* orthorhombic V-Ti compound V3Ti [Cmmm, no. 65]: optB88-vdW density of states N(E) averaged over approximately E_F ± 0.4 eV 1.668 states/eV per atom
* ScCu4Cd [F-43m], -2.4% biaxial strain in the (110) plane: DFT-r2SCAN density of states N(E) averaged over approximately E_F ± 0.2 eV 0.475 states/eV per atom, strain energy 12.62 meV/atom, mean in-plane stress σ_∥ (positive = tensile) -6.101 GPa
* monoclinic hafnium zirconium titanium silicide (HfZrTi2Si2) [Cm, no. 8]: r2SCAN+SOC density of states N(E) averaged over approximately E_F ± 0.2 eV 0.439 states/eV per atom
* tetragonal silver aluminum selenide (AgAlSe2) [P-4m2, no. 115], under biaxial strain of +0.75% in the (001) plane: DFT-PBEsol lowest Γ-point phonon frequency excluding acoustic modes (imaginary reported as negative) 45.09 cm⁻¹, mean phonon thermal conductivity κ_ph at a temperature of 300 K 1.899 W m-1 K-1, κ_L (⊥ c, 300 K) 2.223 W m-1 K-1, lattice thermal conductivity in the c direction at room temperature 1.252 W m-1 K-1, isotropic average of the lattice thermal conductivity tensor at room temperature in the absence of isotopic disorder 1.909 W m-1 K-1